Computed values

* N-doped amorphous In-Zn-O (one N_O, In:Zn = 1:5), O site originally coordinated by three Zn at 1.96, 1.98 and 2.00 Å and one In at 2.23 Å: r²SCAN (remark: a learned potential made the glass; not checked against measurements, and a related check on crystals missed; one site in one model; in a larger cell the conduction band may take its electrons) transition level above valence band (+1/-1) 0.32 eV
* Mo vacancy (V_Mo) in an unsupported 2H-MoSe$_2$ monolayer: r2SCAN+rVV10 (remark: such values missed their lab check) transition level above valence band (+1/0) 0.05 eV, transition level below conduction band (+1/0) 1.52 eV, transition level relative to the vacuum level (+1/0) -5.53 eV, transition level above valence band (0/-1) 0.83 eV, transition level below conduction band (0/-1) 0.74 eV, transition level relative to the vacuum level (0/-1) -4.75 eV
* zincblende InAs [F$\bar{4}$3m], point defect Si$_\text{As}$: DD-RSH-CAM (remark: spin-orbit coupling matters here, and is left out; may be too deep; this method missed its lab check) transition level above valence band (0/-1) 0.25 eV, transition level below conduction band (0/-1) 0.28 eV [measured: InAs (F-43m): defect level above the valence band = 0.02 eV (for Si, acceptor); InAs (zincblende, F-43m): defect level above the valence band = 0.02 eV (for Si, shallow acceptor)]
* Na_Sn in free-standing monolayer 1T-SnS$_2$: r2SCAN+rVV10 + SOC (remark: such values missed their lab check) transition level above valence band (-1/-2) 2.17 eV, transition level below conduction band (-1/-2) -0.22 eV, transition level relative to the vacuum level (-1/-2) -4.94 eV
* cubic BAs [F$\bar{4}$3m], point defect Hf$_\text{B}$: DD-RSH-CAM (remark: spin-orbit coupling matters here, and is left out; less sure for a partly filled d or f shell; a charge may not be stable; this method missed its lab check) transition level above valence band (+1/0) 1.37 eV, transition level below conduction band (+1/0) 0.42 eV, transition level above valence band (0/-1) 1.60 eV, transition level below conduction band (0/-1) 0.19 eV
* baddeleyite-type HfO$_2$, point defect B$_\text{Hf}$, M$_{tot}$ = 1 μ_B at q = 0, M$_{tot}$ = 0 μ_B at q = -1: HISS (remark: it has rearranged away from the named sites; this method missed its lab check) transition level above valence band (0/-1) 1.36 eV, transition level below conduction band (0/-1) 5.22 eV
* zincblende GeSi [F$\bar{4}$3m], point defect Ta$_\text{Si}$: r2SCAN with HSE06 band edges (remark: spin-orbit coupling matters here, and is left out; less sure for a partly filled d or f shell) transition level above valence band (0/-1) 0.79 eV, transition level below conduction band (0/-1) 0.31 eV
* C on B's site beside C on N's site in free-standing monolayer h-BN: HSE06 (remark: such values missed their lab check) transition level above valence band (+1/0) -0.03 eV, transition level relative to the vacuum level (+1/0) -6.60 eV